DFT results

- monoclinic Fe2O15P5 (space group Pc): r2SCAN+U stiffness matrix element C44 53.2 GPa, stiffness matrix element C55 36.6 GPa, stiffness matrix element C66 33.4 GPa, stiffness matrix element C15 0.3 GPa, stiffness matrix element C25 14.9 GPa, stiffness matrix element C35 3.1 GPa
- orthorhombic AlBO4Sr (space group Pccn): r2SCAN meta-GGA stiffness matrix element C11 163 GPa, stiffness matrix element C12 57.8 GPa, stiffness matrix element C13 37.1 GPa, stiffness matrix element C22 97.0 GPa, stiffness matrix element C23 47.1 GPa, stiffness matrix element C33 116 GPa